W(110) (clean surface), reaction Hf(OtBu)4 → Hf(OtBu)3* + OtBu* (Hf(OtBu)4 = tetrakis(tert-butoxo)hafnium) at a full inhibitor layer of butanal (bound by butanal → C4H7O* + ½ H2; 4.0 per nm²), less one molecule per cell,, 1.48 nm² supercell, gas pressure 10 Pa
functional: transition-state theory on r2SCAN+rVV10
remark: not checked against measurements; from a constrained structure, not a true saddle; with estimated vibrations
log10 of the attempt frequency for reaction from the adsorbed state in s⁻¹ at 250 °C: 9.8
log10(k/s⁻¹) from the adsorbed state at 250 °C: -15.7

Ru(0001) (clean surface), reaction HfCp(NMe2)3 → Hf(C5H5)(NMe2)2* + NMe2* (HfCp(NMe2)3 = (cyclopentadienyl)tris(dimethylamido)hafnium) at a full inhibitor layer of pivalic acid (bound by tBuCOOH → C5H9O2* + ½ H2; 3.8 per nm²), 1.57 nm² supercell, gas pressure 10 Pa
functional: transition-state theory on r2SCAN+rVV10
remark: not checked against measurements; from a constrained structure, not a true saddle; the inhibitors move aside, over an unknown barrier; with estimated vibrations
log10 of the attempt frequency for reaction from the adsorbed state in s⁻¹ at 250 °C: 8.4
log10(k/s⁻¹) from the adsorbed state at 250 °C: -38.9

methyl-functionalized amorphous SiO2 (model of SiOCH) with 2.8 Si-CH3/nm² and 1.4 OH/nm², reaction O-H* + HfCp2Me2 → O-Hf(C5H5)Me2* + CpH (HfCp2Me2 = bis(cyclopentadienyl)dimethylhafnium), 1.45 nm² supercell, gas pressure 10 Pa
functional: transition-state theory on r2SCAN+rVV10
remark: this method missed its lab check on sticking probabilities; one patch of a glass that a learned potential made; the slab may have a lower form; with estimated vibrations
log10 of the attempt frequency for reaction from the adsorbed state in s⁻¹ at 250 °C: 11.1
log10(k/s⁻¹) from the adsorbed state at 250 °C: 0.6